{"formula": "CuIn2AsSe2", "sg": "I-4m2", "xc": "PET-MAD-S 1.6 (machine-learned potential)", "average volume per atom [Å^3/atom]": 26}
{"formula": "delafossite PdCoO2", "sg": "R-3m", "xc": "optPBE-vdW", "N(E) within ~0.4 eV of EF [states/eV per atom]": 0.283}
{"formula": "Nb2Ti3C5", "sg": "C2/m", "xc": "HSE06", "N(E) within ~0.4 eV of EF [states/eV per atom]": 0.221}
{"formula": "TiCu9In2", "sg": "R-3m", "case": "Pb substituting for In, 1 in 8", "xc": "r2SCAN", "N(E) within ~0.4 eV of EF [states/eV per atom]": 0.491}
{"formula": "CuAl8", "sg": "I4/mmm", "xc": "PET-OMAD-S (machine-learned potential)", "elastic constant C44 [GPa]": 36.94, "ν_VRH": 0.307, "aggregate compressional wave velocity VP [km/s]": 6.218, "transverse acoustic velocity vT in polycrystalline form [km/s]": 3.279, "elastic Debye temperature θD [K]": 437.8}
{"formula": "TaNb2Mo3", "sg": "Amm2", "case": "(110) facet, film thickness 7.8 Å", "xc": "HSE12s", "N(E) within ~0.2 eV of EF [states/eV per atom]": 0.699}
{"formula": "MgTaRh2", "sg": "P4/mmm", "xc": "PBEsol", "elastic constant C13 [GPa]": 117.1, "elastic constant C33 [GPa]": 171.4, "elastic constant C44 [GPa]": 79.26, "ν_VRH": 0.315, "aggregate compressional wave velocity VP [km/s]": 4.371, "transverse acoustic velocity vT in polycrystalline form [km/s]": 2.271}
{"formula": "HfZrAu2Ge4", "sg": "P4mm", "case": "neutral Au-on-Hf antisite, 32-atom cell, from the pure elements", "xc": "vdW-DF2", "remark": "doubtful: it includes the strain energy of another functional's geometry", "E_form [eV]": 2.6}